crystal	space group	method	density of states within about 0.2 eV of the Fermi energy [states/eV per atom]	Fermi velocity averaged over the Fermi surface [10⁵ m/s]	polycrystalline shear modulus in the Voigt-Reuss-Hill approximation [GPa]	E_Hill [GPa]	elastic stiffness coefficient c11 [GPa]	elastic stiffness coefficient c12 [GPa]	observed
fcc Ir	Fm-3m	GGA-PBEsol	0.916	7.904	244.6	605.9	646.0	256.8	shear modulus 209 GPa (polycrystal, 298 K), Young's modulus 520 GPa (fcc), C11 590 GPa (fcc), C12 242 GPa (single crystal, 300 K)